When Zr8Ge8Sb2AsTe5 [P4mm] is calculated with r²SCAN, the E_form is -0.80 eV/atom.